DFT results

Q: What does r2SCAN give for Li3AuO3 in P42/mnm (at 300 K)?
A: The median free path (heat carriers) is 120 nm, the median speed (heat carriers) is 2.6 km/s and the median lifetime (heat carriers) is 39 ps.

Q: What does r2SCAN+U give for Ba$_4$Mn$_3$TiO$_{12}$ in No. 166 (temperature: 600 K)?
A: The median free path (heat carriers) is 20 nm, the median speed (heat carriers) is 3.0 km/s and the median lifetime (heat carriers) is 5.4 ps.